Computed values

Crystal  Space group  System  Theory  Remark  Result
intermetallic Sc3ZrNi2  P4/mmm, No. 123  -  AM05  -  density of states N(E) averaged over approximately EF ± 0.2 eV 1.104 states/eV per atom
Mn2Co4AlGe  P4/mmm  +3% uniaxial strain along [001]  r²SCAN  -  density of states N(E) averaged over approximately EF ± 0.2 eV 0.468 states/eV per atom; spin polarization around the Fermi energy 54.37 %; largest local magnetic moment (spin contribution) 3.122 μB; total energy per atom referenced to zero strain 5.772 meV atom⁻¹; axial stress under uniaxial loading (tensile positive) 5.297 GPa
intermetallic Co5Al  Amm2, No. 38  no spin  r²SCAN  -  density of states N(E) averaged over approximately EF ± 0.2 eV 1.933 states/eV per atom
intermetallic V2Cu3  I4/mmm, No. 139  -  PBEsol  doubtful: the average over energy may be far from the value at the Fermi level itself, and can even change the other way  density of states N(E) averaged over approximately EF ± 0.2 eV 0.959 states/eV per atom